Computed values

crystal & space group & case & functional & remark & result \\
\hline
gas-phase reaction SiCl(CH3)3 + Si(OH)(NH2)3 → Si(CH3)3(OSi(NH2)3) + HCl & - & second reactant: a molecular model of a silanol on nitride; surface modeled: silicon nitride & transition-state theory with Eckart tunneling on ωB97M-V//ωB97X-D3(BJ) & not checked against measurements & log10 of the reaction probability per collision (100 °C, high-pressure limit) -18.8; log10 of the reaction probability per collision (200 °C, high-pressure limit) -16.2; log10 of the reaction probability per collision (300 °C, high-pressure limit) -14.6; log10 of the reaction probability per collision (400 °C, high-pressure limit) -13.4 \\
gas-phase dissociative electron attachment e⁻ + SiH(NEt2)2 → SiH(NEt2) + NEt2⁻ & - & - & ωB97M-V//ωB97X-D3(BJ) & not checked against measurements & thermochemical threshold energy at 0 K 1.38 eV \\
V_Si defect near SiO$_{2}$-covered Si(001) (model 3) & - & Si region, 4.8 Å from interface no. 2, 4 Si in the site's first coordination shell, ε$_{F}$ at the Si valence band top, atoms exchanged with elemental Si & HISS & one site in one model; a nearby site is lower; a lower state of another sort isn't counted; not checked against measurements & formation energy (charge 0) 3.92 eV \\
In in place of one Rh atom 2.3 Å below the Al/Rh-terminated RhAl(110) surface & - & - & rev-vdW-DF2 & metastable, as a structure with a displaced host atom lies over 1 eV lower & height of In above the clean surface's top atoms -2.00 Å; displacement of In from the lattice site 0.25 Å; distance from In to the nearest Al 2.72 Å; distance from In to the nearest Rh 2.76 Å; Bader charge of In -0.09 e; largest displacement of a host atom 0.44 Å \\
alpha-quartz silicon(IV) oxide & P3$_{2}$21 & Ir interstitial defect (Ir$_{i}$), net magnetization 0 μB (q = -1), 1 μB (q = -2), metastable geometry for q = -2 & r²SCAN & one charge would lose its carrier to a band; such values missed their lab check & relaxation energy (charge -1, from the geometry of charge -2) 1.62 eV \\
indium gallium zinc oxide & P2/m & Zn-Zn pair (Zn$_{Ga}$–Zn$_{Ga}$), Ga and Zn ordered in rows, charge +1, spin 3/2, about Cs symmetry, nucleus: In with 6 O at 2.16 to 2.23 Å, 3.14 Å from the atom with the most spin & r²SCAN on HSE06 geometries & - & quadrupole coupling eQVzz/h of ¹¹⁵In 180 MHz; net spin on the atom (in its Voronoi cell) -0.003 electrons \\
a regular O atom near the interface of amorphous HfO2 on amorphous In3GaZn2O8 & - & 3.4 Å into the amorphous HfO2 from interface 1, total charge +1, reaction: among the atoms of O-H, a step that breaks O-H and forms Zn-O and O-H & r²SCAN & one path at one site in one model; a more direct path may be much lower; may include a change elsewhere in the stack; not checked against measurements & forward barrier 1.29 eV; reverse barrier 1.32 eV \\
In+Ta co-substituted ZrO$_{2}$ with the tetragonal P42/nmc structure (cation-site fractions: 6.25% In, 6.25% Ta) & - & relaxed lattice parameters and positions (zero stress), one Zr$_{28}$In$_{2}$Ta$_{2}$O$_{64}$ SQS, no configurational averaging & LDA & the same calculation in r2SCAN+rVV10 missed its lab check & energy relative to the polar Pca21 phase 21.9 meV per formula unit \\